Calculations on Ta3SiTe6 [Pnma] with r²SCAN+rVV10 yield a nearest neighbours (Si–Te) of 2.69 Å, a nearest neighbours (Ta–Si) of 2.71 Å and a nearest neighbours (Ta–Te) of 2.74 Å.
Calculations on HfBe2 [P6/mmm, #191] with r2SCAN yield a nearest neighbours (Be–Be) of 2.18 Å and a nearest neighbours (Hf–Be) of 2.70 Å.